r2SCAN meta-GGA gives rhombohedral Au6AgBa2Si (space group R-3m) a volume-normalised absorption cross-section of a small spherical particle in water over 400–700 nm of 26 μm²/μm³ and a volume-normalised absorption cross-section of a small spherical particle in water over 700–1350 nm of 6.4 μm²/μm³.
r2SCAN meta-GGA gives Hf3Mo3AsP2 (space group P-62m) a shortest Mo–As bond length of 2.50 Å, a shortest Mo–P bond length of 2.61 Å and a shortest Hf–P bond length of 2.73 Å.